Calculated properties

With HSE06, we obtain for TiHfBr4 (Pmmn, orthorhombic) a computed minimum direct band gap of 1.03 eV.
With r²SCAN+rVV10, we obtain for Ca5Tl4Cs6Cl20 (Imm2, orthorhombic) an enthalpy of formation of -2.29 eV per atom.